Simulation summary

| formula | symmetry | system | functional | remark | calculated band gap [eV] | lab value |
|---|---|---|---|---|---|---|
| MoNi3 | P63/mmc | - | AM05 | - | 0.00 | - |
| SrAl2Te4 | I422 | (001) biaxial strain, ε = -2.25% | ωB97X | - | 6.33 | - |
| Ga2Al5P4Bi3 | R3m | - | HISS | - | 0.00 | - |
| Ti2Au3Ag | P4mm | same cell size and shape as Sc2Au3Ag | HSE06 | - | 0.00 | - |
| ordered Mg0.8Zn0.2Se | R3m | +3% uniaxial deformation along [1-100] | AM05 | - | 1.97 | - |
| m-GaTe | - | +1.5% uniaxial deformation along [010] | HSEsol | - | 1.46 | unstrained GaTe (C2/m): band gap 1.66 eV (298 K) |
| RbKCdTe2 | I-4m2 | - | PBEsol | - | 0.51 | - |
| ordered Sr0.5Ca0.5AuZn | P-3m1 | - | r2SCAN+D3(BJ)-ATM+SOC | - | 0.00 | - |
| ordered Cd0.5Hg0.25Zn0.25Se | P3m1 | same cell size and shape as Cd2HgZnS4 | HSE06 | - | 1.39 | - |
| CaGeAs2 | I-42d | - | r²SCAN | - | 0.72 | - |
| ordered Na1.5Li0.5BeS2 | Cm | - | HSE06 | - | 4.86 | - |
| PrNiB2 | Amm2 | - | HSE06 | not the ground state | 0.00 | - |
| Mg2PtRhCu4 | I4/mmm | - | PBEsol+DMFT | - | 0.00 | - |
| BaMgGeSe4 | P4/nbm | - | RS-DDH | - | 3.18 | - |
| Cs2Na2Mg4AsP3 | I4mm | - | SCAN+rVV10 | - | 1.43 | - |
| In2GaAs2P | Cm | - | AK13 | - | 1.08 | - |